Calculated properties

Sr2TiRuO6 [P4/mmm]; PBEsol (remark: doubtful); net magnetic moment: 0.1 μB per atom
MnRh [Pm-3m], +2% biaxial strain in the (001) plane; revPBE; net magnetic moment: 2.1 μB per atom
Pd4Co2Si3 [Amm2]; LDA; net magnetic moment: 0.0 μB per atom
Li3Ni2NbO6 [C2/m]; r2SCAN; net magnetic moment: 0.0 μB per atom
Fe2PCl [P4mm], uniaxially strained by -2% along [110]; r²SCAN+rVV10; net magnetic moment: 1.3 μB per atom
cubic PrO2, under an applied pressure of 12 GPa; r2SCAN; net magnetic moment: 0.3 μB per atom
CrCl3, sheet, biaxial strain ε∥ = +1%; HSE06; net magnetic moment: 0.8 μB per atom
WV2ReS8 [P-6m2], constrained to the WMo2ReS8 lattice; PBE+D3(BJ) (remark: doubtful); net magnetic moment: 0.1 μB per atom
MoCo3 [P-6m2]; PBEsol; net magnetic moment: 1.0 μB per atom
ReCl6 [R-3], at 6 GPa; r2SCAN; net magnetic moment: 0.1 μB per atom
IrCo3 [Pm-3m]; PW91; net magnetic moment: 1.0 μB per atom
CsCoAs3O9 [P1]; r2SCAN; net magnetic moment: 0.2 μB per atom